Computed values

aluminum chromium vanadium sulfide AlCr3VS8 (R3m, No. 160)
functional: DFT-r2SCAN
electric field gradient (EFG) Vzz at aluminum nuclei: -0.148 ×10²¹ V/m²
η of the EFG at Al: 0.09
magnitude of the Al quadrupole coupling constant: 0.525 MHz
frequency of the uppermost Al NQR line: 0.157 MHz
electric field gradient (EFG) Vzz at chromium nuclei: 1.75 ×10²¹ V/m²
η of the EFG at Cr: 0.98

uranium tin sulfide USn2S5 (C2/c, No. 15)
functional: r2SCAN+rVV10
electric field gradient (EFG) Vzz at tin nuclei: 2.30 ×10²¹ V/m²
η of the EFG at Sn: 0.99

In3AgPd2YLa2 (Amm2, No. 38)
functional: DFT-r2SCAN
electric field gradient (EFG) Vzz at palladium nuclei: 16.4 ×10²¹ V/m²
η of the EFG at Pd: 0.10
magnitude of the Pd quadrupole coupling constant: 261 MHz
frequency of the uppermost Pd NQR line: 78.2 MHz
electric field gradient (EFG) Vzz at silver nuclei: 2.32 ×10²¹ V/m²
η of the EFG at Ag: 0.32

intermetallic BaCoIn6 (P4/mmm, No. 123)
functional: DFT-r2SCAN
electric field gradient (EFG) Vzz at barium nuclei: 3.22 ×10²¹ V/m²
η of the EFG at Ba: 0.00
magnitude of the Ba quadrupole coupling constant: 18.4 MHz
frequency of the uppermost Ba NQR line: 9.18 MHz
electric field gradient (EFG) Vzz at cobalt nuclei: 6.43 ×10²¹ V/m²
η of the EFG at Co: 0.00